First-principles data

According to DFT-r2SCAN, Cu1 Hg1 O4 Re1 in #216 has a net magnetic moment of 0.00 μB per atom.

At the PBE0 level, inverse perovskite lithium barium fluoride shows a formation energy of -3.65 eV per atom.

At the DFT-r2SCAN level, B1 Si1 U2 in #31 shows a largest atomic moment of 1.19 μB, a magnetisation of 0.00 T, a size of the spin polarisation at Fermi level of 0.0 % and a lead of parallel spins over the best other order of -11 meV per magnetic atom.

According to G0W0 with the Wannier-Mott model (from r2SCAN), Ba3 I3 Sb1 in #221 has an energy of the lowest direct exciton by G0W0 and the Bethe-Salpeter equation of 1.88 eV.

At the DFT-r2SCAN level, H2 Mo1 Nb1 in #187 shows a net magnetic moment of 0.00 μB per atom.

According to DFT-r2SCAN, Fe2 K3 Na4 S6 in #12 has a largest atomic moment of 3.55 μB, a magnetisation of 0.00 T and a lead of parallel spins over the best other order of -5 meV per magnetic atom.

At the DFT-r2SCAN level, TiRuBe2 in Fm-3m shows a net magnetic moment of 0.00 μB per atom.

At the r2SCAN+U level, Al1 Co1 F6 Li1 in #102 shows a volume of 10.3 Å³ per atom.

According to r2SCAN+rVV10, Cs2YI2Cl4 in I4/mmm has a density of 3.85 g/cm³, an energy above competing phases of 169 meV/atom, a cohesive energy of 3.58 eV/atom and a states at Fermi level of 0.46 per eV per atom.

At the DFT-HSE06 level, Na1 Sb1 Se2 in #15 shows a computed band gap of 1.06 eV. As measured, Na1 Sb1 Se2 (Fm-3m) has a band gap of 1.3 eV (298 K, approximate).

According to DFT-r2SCAN, Co2 Pb1 Y1 in #51 has a volume of 19.4 Å³ per atom.

At the DFT-r2SCAN level, BaZr(BO3)2 in P21/m shows a formation energy of -3.13 eV per atom.